Computed values

According to optB88-vdW//r²SCAN+rVV10, the reaction Ru(chd)(CO)2* + H2 → RuH(CO)2(chd·H)* (and then RuC8H10O2 leaves to the gas) on methylated amorphous SiO2 (a model of SiOCH), with 2.8 Si-CH3 and 1.4 OH per nm², carrying the product of Ru(chd)(CO)3 → Ru(chd)(CO)2* + CO (1.45 nm² cell) (remark: not checked against measurements; one patch of a glass that a learned potential made; the slab may have a lower form) has an activation barrier (from the adsorbed state) of 0.52 eV, a transition-state energy (relative to the separated reactants) of 0.40 eV, a largest barrier from a minimum on the path itself of 0.67 eV, a reaction energy (from the separated reactants to the adsorbed products) of -0.45 eV, a reaction energy (from the separated reactants to the separated products) of 0.37 eV and a desorption energy of the gaseous product of 0.82 eV.